1. [Cu(C2H3N)(H2O)5]²⁺(aq), octahedral, doublet, ligand bound by 1 N; ligand, in any protonation state: acetonitrile: B3LYP-D4/C-PCM with no outer waters Cu–ligand bond length (N donor) 1.975 Å, shortest bond distance between copper and an aqua ligand 2.019 Å, longest Cu–O(H2O) bond 2.329 Å
2. [Cu(NO2)(H2O)3]⁰(aq), roughly tetrahedral, singlet, ligand bound by 1 N; ligand, in any protonation state: nitrite: B3LYP-D4/C-PCM with no outer waters Cu–ligand bond length (N donor) 1.944 Å, shortest bond distance between copper and an aqua ligand 2.098 Å, longest Cu–O(H2O) bond 2.495 Å